First-principles data

Calculations on ordered In0.75Ga0.25Te0.25Se0.75 (space group P3m1) (shear strain of +1.5% between the [11-20] and [1-100] directions) with PBE+D3(BJ) yield an elastic strain energy of 0.451 meV per atom and a τ of 0.325 GPa. Calculations on 2H-WTe2 (space group P63/mmc) (+0.8% biaxial strain in the (0001) plane) with rev-vdW-DF2 yield an elastic strain energy of 1.491 meV per atom and a mean in-plane stress σ_∥ (positive = tensile) of 1.195 GPa. Calculations on Na2TaNbO6 (space group P4/m) (+3% biaxial strain in the (001) plane, other dimensions held) with PET-OMAD-S (machine-learned potential) yield an elastic strain energy of 17.87 meV per atom and a mean in-plane stress σ_∥ (positive = tensile) of 7.486 GPa. With PET-MAD-S 1.6 (machine-learned potential), we obtain for Au6SnGe (space group Pmm2) (-0.8% biaxial strain in the (001) plane) (remark: doubtful: it relaxed to a cell whose proportions differ from the given one's by over 8%) an elastic strain energy of 0.588 meV per atom and a mean in-plane stress σ_∥ (positive = tensile) of -0.671 GPa. Calculations on ordered PtGe0.5Si0.5 (space group Pmn21) ((010)-plane biaxial strain: +2%, cell clamped out of plane) with PW91 (remark: doubtful: it includes the strain energy of another functional's geometry) yield an elastic strain energy of -15.17 meV per atom. Calculations on hexagonal BN (under uniaxial strain of -3% in the [1-100] direction) with rev-vdW-DF2 yield an elastic strain energy of 21.97 meV per atom and an applied uniaxial stress (σ > 0 for tension) of -26.32 GPa. With Stillinger-Weber (force field), we obtain for Zn2SSe (space group P-4m2) (+1% biaxial strain in the (001) plane) an elastic strain energy of 1.338 meV per atom and a mean in-plane stress σ_∥ (positive = tensile) of 0.996 GPa. With MACE-MPA-0 (machine-learned potential), we obtain for hcp Cu (space group P63/mmc) (+3% biaxial strain in the (11-20) plane, other dimensions held) an elastic strain energy of 18.15 meV per atom and a mean in-plane stress σ_∥ (positive = tensile) of 7.476 GPa. Calculations on a sheet of SnGeSe2 (+4.5% biaxial strain in its plane) with DFT (LDA) yield an elastic strain energy of 27.41 meV per atom and an average in-plane stress σ_2D (+ tensile, − compressive) of 4.029 N/m. With GFN1-xTB (tight binding), we obtain for Ga7P5As2 (space group R3m) (+3% isotropic strain within the (10-10) plane) an elastic strain energy of 15.61 meV per atom and a mean in-plane stress σ_∥ (positive = tensile) of 3.519 GPa. With PET-MAD-S 1.6 (machine-learned potential), we obtain for PdAuSn8 (space group C222) (-1.6% isotropic strain within the (010) plane) an elastic strain energy of 3.387 meV per atom and a mean in-plane stress σ_∥ (positive = tensile) of -1.403 GPa. With DFT-PBE, we obtain for ZrRuN2 (space group R-3m) (-1% isotropic strain within the (0001) plane) an elastic strain energy of 4.322 meV per atom and a mean in-plane stress σ_∥ (positive = tensile) of -6.465 GPa. With WC, we obtain for PbTiO3 (space group P4mm) ((100)-plane biaxial strain: +3.6%, cell clamped out of plane) an elastic strain energy of 22.71 meV per atom and a mean in-plane stress σ_∥ (positive = tensile) of 7.212 GPa. With MACE-MPA-0 (machine-learned potential), we obtain for Cd6S5Te (space group P3m1) ((0001)-plane biaxial strain: -2.25%, cell clamped out of plane) an elastic strain energy of 9.514 meV per atom and a mean in-plane stress σ_∥ (positive = tensile) of -2.546 GPa. With DFT-PBE, we obtain for t-HfO2 (+3% isotropic strain within the (001) plane) an elastic strain energy of 33.77 meV per atom and a mean in-plane stress σ_∥ (positive = tensile) of 15.45 GPa. With CHGNet 0.3.0 (machine-learned potential), we obtain for SnS2 (space group Fd-3m) (-0.5% isotropic strain within the (001) plane) an elastic strain energy of 0.089 meV per atom and a mean in-plane stress σ_∥ (positive = tensile) of -0.123 GPa.